Computed values

[r²SCAN] orthorhombic Y2FeGe4 in Amm2: G-modulus = 48.6 GPa, Young's modulus = 122 GPa, Poisson's ratio = 0.25, crystal density = 6.32 g/cm^3, B = 81.6 GPa, universal anisotropy factor AU = 0.32
[r²SCAN+U+rVV10] cubic Fr2WBr6 in Fm-3m: volume = 35 Å^3/atom
[r²SCAN+rVV10] triclinic C17H18N2OS in P-1: number of 2p electrons per carbon atom in filled states = 2.8, centre of gravity of the occupied C 2p states with respect to the top of the valence band = -4.68 eV, number of 1s electrons per hydrogen atom in filled states = 0.7, centre of gravity of the occupied H 1s states with respect to the top of the valence band = -5.37 eV, number of 2p electrons per oxygen atom in filled states = 4.6, centre of gravity of the occupied O 2p states with respect to the top of the valence band = -3.82 eV
[r²SCAN] trigonal ordered LiBr0.5Cl0.5 in P3m1: Bader volume averaged over Li sites = 3.8 Å³, Bader volume averaged over Br sites = 43.7 Å³, Bader volume averaged over Cl sites = 39.0 Å³